Calculated properties

| compound | symmetry | theory | mean distance from the Nb site to its 6 nearest neighbours [Å] |
|---|---|---|---|
| monoclinic NbSn2HfS8 | C2/m | r²SCAN | 2.485 |
| monoclinic W2ZrNbC4 | P2/m | r²SCAN | 2.256 |
| AgNbO3 | C2/m | r²SCAN | 2.031 |
| monoclinic Pt2NbSnSe8 | P2/m | r2SCAN+rVV10 | 2.615 |
| monoclinic PdNbTe4 | Cm | r2SCAN+rVV10 | 2.791 |
| monoclinic NbInP2O8 | C2/m | HSE | 1.948 |
| monoclinic NbSn2Se5S | Cm | r2SCAN+D3(BJ) | 2.575 |
| monoclinic SnNb3O8 | P2 | r²SCAN | 2.047 |
| monoclinic NbSnVS6 | Cm | r2SCAN+D3(BJ) | 2.473 |
| SnNbSe4 | C2/m | r2SCAN+rVV10 | 2.613 |
| B-niobia | - | r²SCAN | 2.012 |
| Nb2HfTaC2N2 | C2/m | r²SCAN | 2.248 |